Q: What does DFT-r2SCAN give for BaPt5Ge2 (space group Immm, orthorhombic)?
A: The enthalpy of formation is -0.62 eV/atom.

Q: What does DFT-r2SCAN give for Ti2In2N (space group P6_3/mmc, hexagonal)?
A: The enthalpy of formation is -0.94 eV/atom.